Simulation summary

Q: What does HSE06 on r2SCAN geometries give for an O atom (neighbours Ga at 1.82 Å (which has 3 O), Zn at 1.97 Å (5 O), Zn at 2.04 Å (4 O); 2.98 Å from the defect) at an O vacancy holding one H (charge 0; as H on metal; the missing O was bonded to 1 Ga and 2 Zn; nearest metals Zn at 1.2 Å, Ga at 1.7 Å, Zn at 2.5 Å, Zn at 3.3 Å and Ga at 3.4 Å) in amorphous Ga-Zn oxide (Ga:Zn = 1:2) (remark: a learned potential made the glass; it may ionize in a larger cell; this form is never the stable one in HSE06)?
A: The net s spin on the atom (in its PAW sphere) is 0.006 electrons and the net p spin on the atom (in its PAW sphere) is 0.057 electrons.

Q: What does DFT (r2SCAN) give for a Ga atom (neighbours O at 1.89, 1.90 and 1.93 Å; nearest metal Ga at 2.99 Å; 2.29 Å from the defect) with the most spin in its sphere at an O vacancy holding one H (charge 0; as H on metal; the missing O was bonded to 4 Ga; nearest metals Ga at 1.7 Å, Ga at 2.2 Å, Ga at 2.2 Å, Ga at 2.3 Å and Ga at 3.4 Å) in amorphous Ga₂O₃ (remark: a learned potential made the glass; this form is never the stable one in HSE06)?
A: The net s spin on the atom (in its PAW sphere) is 0.242 electrons, the net p spin on the atom (in its PAW sphere) is 0.121 electrons and the net d spin on the atom (in its PAW sphere) is -0.006 electrons.

Q: What does HSE06 on r2SCAN geometries give for a Ga atom (neighbours O at 1.78, 1.83 and 1.88 Å; H at 2.08 Å; nearest metal In at 2.72 Å; 2.08 Å from the defect) at an O vacancy holding one H (charge 0; as H on metal; the missing O was bonded to 2 In and 1 Ga; nearest metals In at 2.0 Å, In at 2.1 Å, Ga at 2.2 Å, Ga at 3.4 Å and In at 3.5 Å) in melt-quenched amorphous InGaZnO₄ (quench rate 270 K/ps) (remark: a learned potential made the glass; the structure isn't a minimum in HSE06; this form is never the stable one in HSE06)?
A: The net s spin on the atom (in its PAW sphere) is 0.027 electrons, the net p spin on the atom (in its PAW sphere) is 0.046 electrons and the net d spin on the atom (in its PAW sphere) is 0.017 electrons.

Task: estimate the DFT (r2SCAN) result for a Ga atom (neighbours O at 1.84, 1.86 and 1.90 Å; nearest metal Zn at 3.14 Å; 1.94 Å from the defect) with the most spin in its sphere at an O vacancy holding one H (charge 0; as H on metal; the missing O was bonded to 1 In, 1 Ga and 2 Zn; nearest metals Zn at 1.8 Å, Ga at 1.9 Å, Zn at 2.1 Å, In at 2.6 Å and Zn at 3.3 Å) in amorphous mixed oxide of indium, gallium and zinc in the atomic proportions 4:2:3 (remark: a learned potential made the glass; it may ionize in a larger cell; this form is never the stable one in HSE06).
Answer: net s spin on the atom (in its PAW sphere) 0.115 electrons, net p spin on the atom (in its PAW sphere) 0.084 electrons and net d spin on the atom (in its PAW sphere) 0.007 electrons

Task: estimate the DFT (r2SCAN) result for a Zn atom (neighbours O at 1.97, 1.98 and 2.00 Å; nearest metal Zn at 2.81 Å; 1.9 Å from the defect) at an O vacancy with one H 2.0 Å away (charge 0; as H on metal; the missing O was bonded to 4 Zn; the metals nearest to the vacant site are Zn at 1.9 Å, Zn at 1.9 Å, Zn at 2.3 Å, Zn at 2.4 Å and Zn at 3.4 Å) in amorphous In-Zn-O with In:Zn = 1:5 (remark: a learned potential made the glass; it may ionize in a larger cell; this form is never the stable one in HSE06).
Answer: net s spin on the atom (in its PAW sphere) 0.046 electrons, net p spin on the atom (in its PAW sphere) 0.042 electrons and net d spin on the atom (in its PAW sphere) 0.004 electrons

Task: estimate the HSE06 on r2SCAN geometries result for an In atom (neighbours O at 2.03, 2.10, 2.30 and 2.44 Å; nearest metal In at 2.99 Å; 1.72 Å from the defect) with the most spin in its sphere at an O vacancy with one H 2.1 Å away (charge 0; as H on metal; the missing O was bonded to 2 In, 1 Ga and 1 Zn; the metals nearest to the vacant site are In at 1.7 Å, In at 1.8 Å, Ga at 2.5 Å, Zn at 2.6 Å and Zn at 3.2 Å) in amorphous In-Ga-Zn oxide (In:Ga:Zn = 2:1:3) (remark: a learned potential made the glass; this form is never the stable one in HSE06).
Answer: net s spin on the atom (in its PAW sphere) 0.084 electrons, net p spin on the atom (in its PAW sphere) 0.087 electrons and net d spin on the atom (in its PAW sphere) 0.014 electrons

Q: What does HSE06 on r2SCAN geometries give for an O atom (neighbours Ga at 1.87 Å (which has 3 O), Ga at 1.88 Å (4 O), Zn at 1.90 Å (3 O); 2.89 Å from the defect) at an O vacancy holding one H (charge 0; as H on metal; the missing O was bonded to 2 Ga and 2 Zn; nearest metals Zn at 1.8 Å, Ga at 2.1 Å, Zn at 2.6 Å, Ga at 2.8 Å and Zn at 3.1 Å) in amorphous Ga-Zn-O with Ga:Zn = 1:1 (remark: a learned potential made the glass; it may ionize in a larger cell; this form is never the stable one in HSE06)?
A: The net s spin on the atom (in its PAW sphere) is 0.018 electrons and the net p spin on the atom (in its PAW sphere) is 0.026 electrons.

Q: What does DFT (r2SCAN) give for an In atom (neighbours O at 2.03, 2.19, 2.24, 2.31 and 2.39 Å; nearest metal Ga at 3.26 Å; 1.79 Å from the defect) at an O vacancy with one H 4.0 Å away (charge 0; as H on metal; the missing O was bonded to 3 In and 1 Ga; the metals nearest to the vacant site are In at 1.8 Å, In at 1.9 Å, In at 2.5 Å, In at 3.3 Å and In at 3.4 Å) in amorphous mixed oxide of indium, gallium and zinc in the atomic proportions 4:1:1 (remark: a learned potential made the glass; it may ionize in a larger cell; this form is never the stable one in HSE06)?
A: The net s spin on the atom (in its PAW sphere) is 0.053 electrons, the net p spin on the atom (in its PAW sphere) is 0.040 electrons and the net d spin on the atom (in its PAW sphere) is 0.007 electrons.

Task: estimate the HSE06 on r2SCAN geometries result for an In atom (neighbours O at 2.05, 2.07, 2.25, 2.33, 2.42 and 2.45 Å; nearest metal Ga at 3.09 Å; 3.94 Å from the defect) at an O vacancy (charge +1; the missing O was bonded to 2 In and 1 Ga; nearest metals Ga at 1.8 Å, In at 2.1 Å, In at 2.3 Å, In at 3.2 Å and Ga at 3.3 Å) in amorphous In-Ga-O with In:Ga = 2:1 (remark: a learned potential made the glass; the structure isn't a minimum in HSE06; it may ionize in a larger cell; this form is never the stable one in HSE06).
Answer: net s spin on the atom (in its PAW sphere) 0.006 electrons, net p spin on the atom (in its PAW sphere) 0.000 electrons and net d spin on the atom (in its PAW sphere) 0.000 electrons

Q: What does DFT (r2SCAN) give for an In atom (neighbours O at 2.08, 2.10, 2.12 and 2.38 Å; nearest metal Ga at 3.13 Å; 1.92 Å from the defect) with the most spin in its sphere at an O vacancy with one H 2.3 Å away (charge 0; as H on metal; the missing O was bonded to 4 In; the metals nearest to the vacant site are In at 1.9 Å, In at 2.3 Å, In at 2.6 Å, In at 2.8 Å and In at 3.5 Å) in amorphous mixed oxide of indium, gallium and zinc in the atomic proportions 2:1:1 (remark: a learned potential made the glass; this form is never the stable one in HSE06)?
A: The net s spin on the atom (in its PAW sphere) is 0.107 electrons, the net p spin on the atom (in its PAW sphere) is 0.085 electrons and the net d spin on the atom (in its PAW sphere) is 0.004 electrons.

Q: What does DFT (r2SCAN) give for a Ga atom (neighbours O at 1.85, 1.89, 1.92, 1.93 and 2.14 Å; nearest metal Ga at 2.90 Å; 6.91 Å from the defect) at an O vacancy holding one H (charge 0; as H on metal; the missing O was bonded to 2 Ga and 1 Zn; nearest metals Ga at 1.6 Å, Zn at 2.1 Å, Ga at 2.8 Å, Ga at 3.1 Å and Ga at 3.2 Å) in amorphous Ga-Zn-O with Ga:Zn = 5:1 (remark: a learned potential made the glass; this form is never the stable one in HSE06)?
A: The net s spin on the atom (in its PAW sphere) is 0.006 electrons, the net p spin on the atom (in its PAW sphere) is 0.004 electrons and the net d spin on the atom (in its PAW sphere) is 0.001 electrons.

Q: What does HSE06 on r2SCAN geometries give for an H atom (neighbours In at 1.77 Å (which has 4 O), In at 1.91 Å (5 O); nearest O at 2.34 and 2.67 Å) at an O vacancy with one H 3.4 Å away (charge 0; as H on metal; the missing O was bonded to 3 In and 1 Ga; the metals nearest to the vacant site are In at 1.6 Å, Ga at 2.2 Å, In at 2.3 Å, In at 3.3 Å and Ga at 3.6 Å) in amorphous In-Ga-O with In:Ga = 1:1 (remark: a learned potential made the glass; this form is never the stable one in HSE06)?
A: The net s spin on the atom (in its PAW sphere) is 0.003 electrons.